{"compound": "elementary step AlH(CH₃)₂* → Al(CH₃)₂* + H* on the Al termination of Al₃Ta(110) at 17.9 nm⁻² Ta precoverage", "system": "simulation cell of 1.4 nm² in the surface plane", "method": "rev-vdW-DF2", "Al-H distance in the transition state (breaking bond) [Å]": 2.07, "magnitude of the transition state's imaginary frequency (rigid slab) [cm-1]": 345, "net Bader charge on the adsorbate in the transition state [e]": -0.55, "zero-point correction to the forward barrier [eV]": -0.04}